crystal	symmetry	system	theory	remark	result
ordered Sn0.75Ge0.25O2	Pmm2	neutral Sn monovacancy (V_Sn) (site 6 of 6), supercell size: 24 atoms, reference: pure elements	SevenNet-l3i5 (machine-learned potential)	-	defect formation energy 11.39 eV
gallium monotelluride	R3m	2D slab, 1 layer thick	LDA	doubtful: it includes the strain energy of another functional's geometry	cleavage energy 0.17 J/m²